First-principles data

r²SCAN+rVV10 on rev-vdW-DF2 geometries predicts that an ordered monolayer of the phosphonic acid C6H2F5O3P (R-PO(OH)2 → RPO3H* + H*, R = pentafluorophenyl, H* on a surface anion) on (-111) face of bare monoclinic ZrO2 (surface density 2.25 molecules per nm², 1 in each cell) (remark: not checked against measurements; protons moved, so the layer isn't quite the equation's product) has a reaction energy per molecule relative to the uncoated surface and gas-phase molecules (negative = favorable) of -4.14 eV.
rev-vdW-DF2 gives the reaction Rh(hfac)(CO)2* → Rh(CO)2* + hfac* on Rh(111) precovered with 15.9 Zn per nm² (1.57 nm² cell, hfac: hexafluoroacetylacetonate) (remark: this method missed its lab check on clean surfaces' barriers) an E_TS − E_IS, with the adsorbed reactant as initial state of 0.43 eV, a TS energy vs. gas-phase reactant of -0.52 eV and a difference in gas-referenced transition-state energy between the covered and clean surfaces (covered − clean) of 2.00 eV.
HSE06 on r²SCAN geometries gives an O atom (bonded to 4 Zn; to 3 Zn without the defect; 3.98 Å from the defect) at interstitial H (charge -1; as a hydroxyl; nearest metals Zn at 2.6 Å, In at 2.6 Å, In at 2.9 Å, In at 2.9 Å and In at 3.0 Å) in amorphous multicomponent oxide with In, Ga and Zn cations in a mole ratio of 2:1:2 (remark: such values missed their lab check; a learned potential made the glass; it may ionize in a larger cell; metals trap two of the electrons, and in HSE06 such forms are almost never as stable as charge +1) a ¹⁷O quadrupole coupling constant (C_Q) of 3.51 MHz.
r²SCAN on HSE06 geometries predicts that a N atom occupying an O lattice site complexed with a N atom occupying an O lattice site in cubic yttrium oxide (Ia-3, no. 206) (charge -1, spin 1/2, about C2 symmetry, nucleus: N with 4 Y at 2.25 to 2.35 Å, part of the defect and with the most spin, mean of 2 alike) (remark: this charge is never the stable one; in a test radical the isotropic part was over 25% off the all-electron value) has an isotropic part of the nitrogen-14 hyperfine tensor of 29.1 MHz and a dipolar hyperfine coupling T of ¹⁴N (A∥ = A_iso + 2T) of 21.4 MHz.
HSE06 (relaxed in HSE06) predicts that fluorine incorporated in place of oxygen in an amorphous In-Zn-O network (In-to-Zn ratio of 5 to 1) (original O-site coordination: 1 Zn + 3 In at 2.07, 2.16, 2.19 and 2.33 Å, respectively) (remark: a learned potential made the glass; not checked against measurements; one site in one model; includes a lasting rearrangement of the glass) has a Fermi level, counted upwards from the conduction band minimum, at which the ion takes two electrons and parts into a neutral O vacancy and a distant ion (charge +1) of 1.35 eV.
HSE06 (relaxed in HSE06) predicts that interstitial fluorine in amorphous indium zinc oxide (In:Zn = 1:5) (average over sites) (remark: a learned potential made the glass; not checked against measurements; a lower hop is often missed; one hop doesn't show how mobile it is) has a minimum single-hop activation energy for F migration, q = -1 of 0.97 eV.
rev-vdW-DF2 gives the band of the bend of SiH bonded to three Si (4 modes per cell) at the reacting site before the step N-H* + MoO2Cl2 → N-MoO2Cl* + HCl on 2×1-reconstructed (100) face of silicon with each row consisting of identically oriented NH2–Si–Si–H dimers (lateral cell size 1.2 nm²) (remark: not checked against measurements) an integrated IR absorption intensity per cell, polarised along the surface normal of 0.9 km/mol.
HSE06 predicts that a Mg atom occupying a Ge lattice site in alpha-quartz germanium dioxide (N↑ − N↓ equivalent to 0 μB at q = 0 and 1 μB at q = -1, higher-lying local minimum at q = -1) (remark: it has rearranged away from the named sites; one vibration describes it poorly; from an extrapolated curve; such values missed their lab check) has a Huang–Rhys factor in charge state -1, starting from the geometry of charge state 0 of 63.
G0W0@r²SCAN + r²SCAN relaxation energies gives Au on Ga's site in GaAl7N8 (Cm) (an ordered alloy) (remark: spin-orbit coupling matters here, and is left out; less sure for a partly filled d or f shell; the host's gap may be too narrow; not converged with the cell's size; not checked against measurements) a (2-/1-) double acceptor level above the valence band of 2.98 eV.
PBEsol ΔSCF on r²SCAN geometries gives Si on B's site next to a vacancy of B in h-BN (P63/mmc) (at the measured lattice, charge -2, atom: Si with 4 N at 1.64 to 1.92 Å, part of the defect) (remark: such values missed their lab check; the frozen core may make Si's shifts 10 to 20% too large) a Si 2p binding energy minus that of silicon substituting for boron in charge state +1 of -2.65 eV.
transition-state theory on HSE06-D3(BJ)//r²SCAN+rVV10 predicts that the reaction O-WF5* + BH3 → O-WHF4* + BH2F (ligand swap with a co-reactant; following O-H* + WF6 → O-WF5* + HF; the grafted W is bonded to one O of the surface) on hydroxylated (101) surface of α-cristobalite SiO2, 4.9 OH nm⁻², all single silanols (1.63 nm² slab cell) (remark: not checked against measurements; a higher saddle may lie on the way; a lower path may exist; the products lie above the transition state) has a base-10 logarithm of the per-site rate (s⁻¹, per free site) of barrier crossing from the gas at 1 Torr and 200 °C of 0.6, a base-10 logarithm of the per-site rate (s⁻¹, per free site) of barrier crossing from the gas at 1 Torr and 300 °C of 0.7, a base-10 logarithm of the per-site rate (s⁻¹, per free site) of barrier crossing from the gas at 1 Torr and 400 °C of 0.8, a log₁₀ of the first-order rate constant for reaction from the adsorbed state, in s⁻¹, at 100 °C of -0.1, a log₁₀ of the first-order rate constant for reaction from the adsorbed state, in s⁻¹, at 200 °C of 2.5 and a log₁₀ of the first-order rate constant for reaction from the adsorbed state, in s⁻¹, at 300 °C of 4.2.
PW6B95-D3(BJ)//ωB97X-D3(BJ) predicts that the reactant complex of the gas-phase ligand exchange SiH(N(CH3)2)3 + AlCl3 → SiHCl(N(CH3)2)2 + Al(N(CH3)2)Cl2 (spin multiplicity 1) (remark: not checked against measurements) has an enthalpy at 298 K with respect to the infinitely separated reactants of -156.4 kJ/mol.
harmonic transition-state theory on optB88-vdW//rev-vdW-DF2 predicts that the dissociation of adsorbed N2H4 into adsorbed NH2NH and H on CO-precovered Mo(110) (7.1 CO per nm²) (simulation cell of 1.12 nm² in the surface plane) (remark: the same calculation in rev-vdW-DF2 missed its lab check on clean surfaces' barriers) has a log10(k_1/s⁻¹), forward step, T = 200 °C of 4.4, a log10(k_1/s⁻¹), forward step, T = 300 °C of 6.0, a log10(k_1/s⁻¹), forward step, T = 400 °C of 7.1 and a log10 of the backward rate constant in site⁻¹ s⁻¹ at 300 °C and unit coverages of -1.3.
transition-state theory on r²SCAN+rVV10 predicts that the reaction S-S + HCl → S-Cl + H-S of one molecule with one S-S bond in amorphous GeS2 (at one 2.05 Å bond picked for a low transition state, with the attacked S bonded to 1 S and 1 Ge, and the leaving S to 1 S and 1 Ge at an angle of 100° to the bond) (remark: not checked against measurements; a learned potential made the glass; the highest of 2 saddles; rough, as the saddle's unstable mode wasn't resolved; the attacked bond doesn't fully break; no tunnelling or back reaction) has a log10 prefactor (s⁻¹, incl. ZPE term, 25 °C) of 11.6, a log₁₀ k (k in s⁻¹, from the reactant complex, 400 °C) of 0.0, a log10 of the rate in s⁻¹, normalized per bond, at the equilibrium gas loading for 1 bar and 400 °C of -5.6, a log10 prefactor (s⁻¹, incl. ZPE term, 400 °C) of 11.6, a log₁₀ k (k in s⁻¹, from the reactant complex, 900 °C) of 4.9 and a log10 of the rate in s⁻¹, normalized per bond, at the equilibrium gas loading for 1 bar and 900 °C of -0.9.
rev-vdW-DF2 predicts that HfSe2 under SnSSe (S-Sn-Se from the bottom), AbC CaB-stacked bilayer (anion positions in capital letters, lowest plane first, strained to remove the lattice mismatch) (remark: not checked against measurements; sensitive to the choice of valence shells) has an E − E(AbC AbC) of 92.58 meV per unit cell and an interlayer spacing d (between the facing atomic planes) of 3.639 Å.
r2SCAN predicts that the metal with the most spin at an O vacancy holding one H (charge 0; with one electron trapped on metals) in amorphous multicomponent oxide with In, Ga and Zn cations in a mole ratio of 1:1:2 (remark: not checked against measurements; a learned potential made the glass; this method's Ga and In couplings were 30 to 70% too small in two measured radicals; the isotropic part lacks core polarization; such forms are almost never the stable ones; most sites may ionize in a larger cell) has a ¹¹⁵In isotropic hfc, average over 12 sites occupied by In of 4103 MHz, a ¹¹⁵In isotropic hyperfine parameter a_iso (lower end of the range over 12 sites where that metal is In) of 1971 MHz, a ¹¹⁵In isotropic hyperfine parameter a_iso (upper end of the range over 12 sites where that metal is In) of 5841 MHz and a 1σ of the ¹¹⁵In Fermi-contact hyperfine coupling across 12 sites where that is In of 1411 MHz.
PBEsol on HSE06 geometries predicts that an O vacancy (charge +2; 2.9 Å into the amorphous SiO2 from the interface; nearest its centre are O at 2.6 Å, O at 2.6 Å and O at 2.7 Å) in a stack of a-SiO2/a-InGaZnO4 stack (model 2) (remark: atoms' shifts narrowly missed their lab check; one small model of the interface; includes a wider rearrangement of the stack; atoms move off their sites) has an initial-state contribution to the defect-induced Si 2p binding-energy shift of an atom 2.9 Å from the defect's center of 1.10 eV, an initial-state contribution to the defect-induced O 1s binding-energy shift of an atom 2.9 Å from the defect's center of 0.29 eV, an initial-state contribution to the defect-induced Si 2p binding-energy shift of an atom 3.0 Å from the defect's center of 0.46 eV, a defect-induced O 1s core-level binding energy shift (initial-state approximation, mean of 2 atoms at 3.1 Å from the defect centre) of 0.64 eV, an initial-state contribution to the defect-induced O 1s binding-energy shift ΔE_B of an individual atom 3.2 Å from the defect center (algebraically lower of 2 distinct shifts at that distance) of 0.61 eV and an initial-state O 1s core-electron binding energy shift (ΔCEBE) induced by the defect on one atom lying 3.2 Å from its centre, the higher in value of 2 classes at that radius of 0.76 eV.
rev-vdW-DF2 gives the reaction ZrCp2Cl2* + Al(N(CH3)2)2* → ZrCp2Cl* + Al(N(CH3)2)2Cl* on Al-terminated D023-ZrAl3(110) (remark: this method puts whole depositions too far uphill) an energy of reaction with all species adsorbed separately of -0.62 eV.
transition-state theory on r²SCAN+rVV10 predicts that the ligand transfer O* + SOBr2 → O-SOBr* + Br*, which hands Br to a top In atom (originally bonded to 5 O) on bare bixbyite In2O3(111) (1.78 nm² cell) (remark: not checked against measurements; the barrier may be largely the molecule's release from another site) has a log10 of the first-order rate constant in s⁻¹ for reaction of the adsorbed reactant at 150 °C of 6.9, a log10 of the first-order rate constant in s⁻¹ for reaction of the adsorbed reactant at 250 °C of 8.1 and a log10 of the first-order rate constant in s⁻¹ for reaction of the adsorbed reactant at 350 °C of 8.9.
r2SCAN gives vacancy-assisted Ca migration in ditungsten carbide (P-31m, no. 162) (on the W sublattice, in a pair with one W vacancy) (remark: not checked against measurements; activation energies built on it missed their lab check) an E_m along [001] of 3.56 eV, an upper bound on the migration barrier for three-dimensional diffusion of 3.71 eV and an E_saddle,max (solute hops) − E_min (solute–vacancy pair) of 1.82 eV.
CCSD(T) with measured sublimation enthalpies and rev-vdW-DF2's formation energy of the solid predicts that the reaction Cu(P(CH3)3)(acac)(g) + 7 AlH(CH3)2(g) → CuAl2(s) + Al(acac)(CH3)2(g) + 4 Al(CH3)3(g) + P(CH3)3(g) + 7/2 H2(g) (acac: acetylacetonate) has a change in enthalpy on reaction, ΔH, at 298 K of -5.67 eV.
RPBE//r²SCAN+rVV10 predicts that the etch step *Ga + *OH + HF(g) + H2O(g) → *Ga-F + H2O(g) + H2O(g) (HF turning OH into H2O, with H2O as the proton's relay) on Ga2O3(010) (β phase) with a hydroxylated surface of 5.8 terminal and 5.8 bridging OH per square nanometre (periodic slab with a lateral area of 1.37 nm²) (remark: not checked against measurements; a barrierless path may exist; a higher saddle may lie on the way; the saddle covers only a later part of the step; the saddle covers only part of the step) has a backward activation energy E_a,b (adsorbed products as reference) of 0.14 eV.
rev-vdW-DF2 predicts that the reaction Al(CH3)3* → Al(CH3)2* + CH3* on Al-terminated Al3Ti(110) precovered with 10.0 Cl per nm² (1.4 nm² cell) (remark: this method puts whole depositions too far uphill; the surface itself rearranges; the layer rearranges into a lower form than its reference; an adsorbed state may be short-lived; the layer has a lower arrangement that the search missed; may include a further rebuilding of the surface) has an energy of reaction with all species adsorbed separately of 0.07 eV.
optB86b-vdW predicts that a bilayer of GaSe-type GaInSe2 (Se-In-Ga-Se from the bottom) on SnSe2 in AbC BaaB stacking (anion positions in capital letters, lowest plane first, strained to remove the lattice mismatch) (remark: not checked against measurements) has a VB edge position relative to E_vac on the upper side of -5.804 eV and a conduction band minimum relative to the top vacuum level of -5.233 eV.
r2SCAN predicts that nickel substituted on a Ti site at the CSL interface between C54-type TiSi2(001) and Si-terminated 3C-SiC(111) (on Ti site 1.2 Å from the interface plane, solute coverage 1 atom/0.59 nm², coincidence of 3:7 surface cells, twist angle 10.7°, in-plane strain in SiC of 1.6% and 1%, axes ordered a < b < c) (remark: not checked against measurements; an idealized interface, with no sites tried inside the SiC) has an E_seg relative to a substitutional site in bulk TiSi2 (negative if bound) of -1.70 eV.
r2SCAN predicts that an In atom (bonded to 5 O; 2.39 Å from the defect) at interstitial H (charge +1; as a hydroxyl; nearest metals In at 2.4 Å, Zn at 2.6 Å, In at 2.6 Å, In at 2.9 Å and Ga at 3.0 Å) in amorphous multicomponent oxide with In, Ga and Zn cations in a mole ratio of 3:1:1 (remark: not checked against measurements; a learned potential made the glass; without the cell's charged background, about 0.2 eV higher per unit of positive charge; with the core hole its sign may differ) has an initial-state ΔBE(In 1s) vs. the In mean in the defect-free film of 0.46 eV and an initial-state In 1s core-level shift (CLS) from the same atom's binding energy in the pristine structure of 0.01 eV.
PBE0-D3(BJ)/SMD//B3LYP-D4 predicts that aqueous acid attack by H3O⁺ on cluster-modeled HfO2 (HfF3-OHf(OH)3) with hydrolytic Hf-O bond rupture (with 3 extra water molecules treated explicitly, 1 mol L⁻¹ etchant, via hydrolysis) (remark: this method missed its lab check; the metal has fewer neighbors than in many solids, so may react far more easily than its film; the metal may hold too few waters; ωB97M-V's barriers on metals are below measured ones; forms with a further bridge, which can be much lower, were left out) has a Gibbs free energy barrier at 25 °C (largest rise from the reactants or any preceding minimum) of 64.8 kJ/mol and a log10(k_Eyring/s⁻¹) per bond at 25 °C with 1 mol/L etchant of 1.4.
HSE06 band edges on the r²SCAN+rVV10 line-up predicts that a wurtzite Al0.67Sc0.33N(0001) film sandwiched between two Mo(110) electrodes under short-circuit boundary conditions (8 cation planes thick, ordered alloy with zigzag chains of the rarer cation, bcc Mo strained to fit the film, abrupt single-domain model, with Al in place of the metal of the electrode's first plane at its top interface, polarized toward the top interface) (remark: this method missed its lab check; an electrode reconstructed) has an E_C − E_F at the interface that the polarisation points away from of 1.39 eV, a conduction-band offset from the electrode Fermi level (P toward the interface) of 1.72 eV, a Schottky barrier for holes Φ_Bp (P away from the contact) of 2.87 eV and a depth of the valence-band maximum below the electrode Fermi level (P toward the interface) of 2.54 eV.
r²SCAN+rVV10 predicts that the band of the C-C stretch of CH bonded to two C and Hf (mixed with the bend of CH bonded to two C and Hf; C-C stretch of CH3 bonded to C; the highest in wavenumber of 3 such; one mode per cell) at the reacting site after the step N-H* + Hf(MeCp)2Me(OMe) → N-Hf(MeCp)2(OMe)* + CH4 on β-phase Si3N4 (0001) surface with areal densities of 6.0 NH2/nm² and 6.0 NH/nm² (lateral cell size 1.5 nm²) (remark: not checked against measurements; the product may have lower forms) has an integrated IR absorption intensity per cell, polarised along the surface normal of 0.5 km/mol.
ωB97M-V/SMD//B3LYP-D4 gives the 1st TS of Si-O scission in SiO2 wet etching (etchant H3PO4, water solvent, cluster model Si(OH)F2-OSiH3) (6 further explicit waters, etchant at 1 mol/L, associative path; at this point: Si-O forms) a Wiberg index of the scissile Si–O bond to the leaving group of 0.72, a partial charge on the central Si from IAO population analysis of 1.99 e, an IAO atomic charge on the departing O atom of -1.02 e and a WBI(Si–O, forming) of 0.23.
HSE06 on r²SCAN geometries predicts that an O atom (bonded to 2 In and 1 Ga; 3.59 Å from the defect) at an O vacancy with one H 2.7 Å away (charge -1; as H on metal; the missing O was bonded to 3 In; the metals nearest to the vacant site are Ga at 1.6 Å, In at 2.1 Å, In at 2.1 Å, In at 2.2 Å and In at 3.9 Å) in amorphous In-Ga-Zn oxide (In:Ga:Zn = 10:1:1) (remark: such values missed their lab check; a learned potential made the glass; it may ionize in a larger cell; metals trap two of the electrons, and in HSE06 such forms are almost never as stable as charge +1) has a ¹⁷O quadrupole coupling constant (C_Q) of 4.76 MHz.
ωB97X-D3(BJ) gives gaseous YCl3(py)⁻ (doublet, anion of: trichloro(pyridine)yttrium) a stockholder (Hirshfeld) charge on Y of 0.59 e, a Hirshfeld atomic charge of each Cl of -0.37 e, a Hirshfeld charge on the coordinated pyridine of -0.47 e, a Hirshfeld atomic spin population of yttrium of 0.05, a Hirshfeld atomic spin population of each Cl of 0.00 and a py Hirshfeld spin population of 0.94.